Calculated properties

1. ordered AgCoAl₀.₅Ga₀.₅O₃ in Pmm2, no. 25, +2.4% (001) biaxial strain, out-of-plane dimension fixed: PBE (remark: not the ground state) mean distance to the nearest neighbour 2.033 Å, shortest distance from Ga to its first shell of neighbours 1.912 Å, longest distance from Ga to its first shell of neighbours 2.029 Å
2. ordered NbW₀.₅Mo₀.₅S₃Se, sheet, biaxial in-plane strain ε = -0.75%: PBEsol mean distance to the nearest neighbour 2.426 Å, height between the outermost atoms 3.293 Å, shortest distance from S to its first shell of neighbours 2.394 Å, longest distance from S to its first shell of neighbours 2.448 Å
3. Mo₃S₄Te₂, sheet, +1.6% uniaxial strain along the shortest lattice vector, other dimensions fixed: PBEsol mean distance to the nearest neighbour 2.457 Å, height between the outermost atoms 3.501 Å, shortest distance from Mo to its first shell of neighbours 2.372 Å, longest distance from Mo to its first shell of neighbours 2.702 Å
4. Ta₃S₅Te, sheet, biaxial in-plane strain ε = +2%: PBE mean distance to the nearest neighbour 2.486 Å, height between the outermost atoms 3.436 Å, shortest distance from Ta to its first shell of neighbours 2.380 Å, longest distance from Ta to its first shell of neighbours 2.622 Å